First-principles data

Within PET-MAD-S 1.6 (machine-learned potential), SnNi3 (I4/mmm) (-1% biaxial strain in the (110) plane) (remark: without LO-TO splitting) is found to have a highest-frequency Γ mode without LO–TO splitting of 265 cm-1. Within LDA, AlCu7 (P-6m2) (remark: doubtful) is found to have an electronic density of states near the Fermi level (within about 0.2 eV) of 0.231 states/eV per atom.